Simulation summary

compound & case & method & remark & result \\
\hline
perovskite SrTiO3 with 4 Ba for Sr in 8 formula units & one quasi-random cell, (111) film at -2% biaxial strain, space group Cc & r2SCAN+rVV10 & not checked against measurements; for one orientation of the dopants & mean bond length of Sr 2.736 Å; shortest bond of Sr 2.687 Å; effective coordination number of Sr 11.8; largest displacement of Sr from its ideal site 0.08 Å; mean bond length of Ba 2.786 Å; shortest bond of Ba 2.727 Å \\
perovskite-type SrZrO₃ co-doped on the Zr sublattice with 1 Mg and 1 W per 8 formula units & lowest arrangement found, stress-free, space group P-1 & r2SCAN+rVV10 & not checked against measurements & mean bond length of Sr 2.684 Å; shortest bond of Sr 2.479 Å; effective coordination number of Sr 8.2; largest displacement of Sr from its ideal site 0.25 Å; mean bond length of Zr 2.090 Å; shortest bond of Zr 2.053 Å \\